crystal & case & theory & remark & solute segregation energy from the preferred site in bulk ruthenium (negative for binding) [eV] \\
\hline
N diffusion along the coincidence interface of Ru(0001) with β-Si3N4(0001) & surface cell ratio 25:3, misorientation 30°, ε1 = 2.6% and ε2 = 2.6% in Si$_3$N$_4$ & PBEsol & the same calculation in r2SCAN missed its lab check; an idealized interface & -2.04 \\
V diffusion along the Σ7 (21-30)[0001] symmetric tilt grain boundary in hcp Ru & - & RPBE & the same calculation in r2SCAN missed its lab check & -0.41 \\
C diffusion along the coincidence interface of Ru(0001) with N-terminated WC-type TaN(0001) & surface cell ratio 16:13, misorientation 13.9°, ε1 = 2.2% and ε2 = 2.2% in TaN & PBEsol & the same calculation in r2SCAN missed its lab check; an idealized interface & -0.60 \\